First-principles data

[r²SCAN-D4//rev-vdW-DF2] solid B3N3H3Br3 (SMILES BrB1NB(Br)NB(Br)N1), Pnma molecular crystal, 4 f.u. per primitive cell (remark: the same calculation in rev-vdW-DF2 missed its lab check on differences between like compounds): static sublimation energy (no vibrations) = 84.2 kJ/mol, sublimation enthalpy at 298 K = 80.5 kJ/mol, D4 dispersion part of the static sublimation energy = 45.0 kJ/mol
[r²SCAN+rVV10//rev-vdW-DF2] solid Nb(C5Me5)(C7H7) (C7H7 has SMILES C1=CC=C[CH-]C=C1), molecular crystal, space group Pnma, 4 formula units per primitive cell, hypothetical packing copied from the Ta analogue, an ordered model of a disordered crystal (remark: the same calculation in rev-vdW-DF2 missed its lab check on differences between like compounds): static sublimation energy (no vibrations) = 118.7 kJ/mol, sublimation enthalpy at 298 K (estimated as the static energy minus 2RT) = 113.7 kJ/mol
[r²SCAN-D4//rev-vdW-DF2] sublimation 1/2 Zn2(C10H24N3O)2(Et)2(s) → ZnC12H29N3O(g) (C10H24N3O has SMILES CN(C)CC([O-])(CN(C)C)CN(C)C), crystalline molecular solid, P-1 symmetry, primitive-cell Z = 1 (remark: the same calculation in rev-vdW-DF2 missed its lab check on differences between like compounds): static sublimation energy (no vibrations) = 131.3 kJ/mol, sublimation enthalpy at 298 K = 127.1 kJ/mol
[r²SCAN+rVV10//rev-vdW-DF2] Ti(C7H13BN)Cl3 crystal, molecular solid, SG P21, 2 f.u./primitive cell (remark: the same calculation in rev-vdW-DF2 missed its lab check on differences between like compounds): static sublimation energy (no vibrations) = 103.2 kJ/mol, sublimation enthalpy at 298 K = 99.1 kJ/mol
[rev-vdW-DF2] the sublimation Pr(C2H12B2N)3(s) → Pr(C2H12B2N)3(g) (C2H12B2N has SMILES [BH3-][N+]([BH3-])(C)C), chain structure, space group P21/c, 4 formula units per primitive cell (remark: this method missed its lab check on differences between like compounds; this functional's sublimation energies depend on the pseudopotentials): static sublimation energy (no vibrations) = 223.2 kJ/mol, sublimation enthalpy at 298 K (estimated as the static energy minus 2RT) = 218.3 kJ/mol
[PBE0-D4//rev-vdW-DF2] solid C2H8GeO (SMILES CO[CH2][GeH3]), molecular crystal, space group Pna21, 8 formula units per primitive cell, hypothetical packing copied from the Si analogue (remark: the same calculation in rev-vdW-DF2 missed its lab check on differences between like compounds): static sublimation energy (no vibrations) = 46.0 kJ/mol, sublimation enthalpy at 298 K (estimated as the static energy minus 2RT) = 41.0 kJ/mol, D4 dispersion part of the static sublimation energy = 44.8 kJ/mol
[PBE0-D4//rev-vdW-DF2] solid Gd(C5H5)3, molecules joined by long bonds, space group P21/c, 8 formula units per primitive cell, hypothetical packing copied from the Ho analogue (remark: the same calculation in rev-vdW-DF2 missed its lab check on differences between like compounds): static sublimation energy (no vibrations) = 119.0 kJ/mol, sublimation enthalpy at 298 K (estimated as the static energy minus 2RT) = 114.0 kJ/mol, D4 dispersion part of the static sublimation energy = 114.7 kJ/mol